Formula  Case  Functional  Remark  C_Q (e²qQ/h) of ¹⁷O [MHz]
low-density amorphous structure of InGaZnO4 at 5.53 grams per cubic centimetre  O atom (bonded to 2 In, 1 Ga and 1 Zn; 3.22 Å from the defect) at an O vacancy (charge 0; the missing O was bonded to 1 In, 1 Ga and 1 Zn; nearest metals Zn at 2.2 Å, In at 2.2 Å, Ga at 2.6 Å, Zn at 3.2 Å and Zn at 3.3 Å)  HSE06 on r²SCAN geometries  such values missed their lab check; a learned potential made the glass; it may ionize in a larger cell  -3.03